First-principles data

rhombohedral CrNb<sub>3</sub>P<sub>6</sub>O<sub>24</sub> in R3 by r2SCAN+U shifted to the HSE06 gap -> photon energy hν at the 1 per micron onset of direct absorption 3.99 eV, calculated energy difference ΔE (absorption onset minus band gap) 0.04 eV, photon energy hν at the 10 per micron onset of direct absorption 4.91 eV, α<sub>direct</sub> at λ = 589 nm 0.00 per μm, limiting efficiency of a 0.5-micrometre-thick solar cell based on the direct absorption spectrum 0.0 %